When Sn₂ZrS₆ (space group P3̄1m) (P3̄1m ordering, 33% unlike pairs) is calculated with DFT-LDA (remark: doubtful: it includes the strain energy of another functional's geometry), the configurational energy relative to the ordered P3̄1m structure containing 67% unlike pairs is -53.32 meV/atom.
When Li2WF6 (space group P-31c) is calculated with OFR2 (remark: doubtful: it includes the strain energy of another functional's geometry), the configurational energy relative to the ordered P3̄1m structure containing 67% unlike pairs is 43.21 meV/atom.
We ran DFT-LDA on Mn2GeBr6 (space group P-31m) (P-31m order with 33% unlike pairs) (remark: doubtful: it includes the strain energy of another functional's geometry) and found that its configurational energy relative to the ordered P3̄1m structure containing 67% unlike pairs is 5.042 meV/atom.
We ran vdW-DF3-opt1 on TiZr₂S₆ (space group P3̄1c) (remark: doubtful: it includes the strain energy of another functional's geometry) and found that its configurational energy relative to the ordered P3̄1m structure containing 67% unlike pairs is -0.166 meV/atom.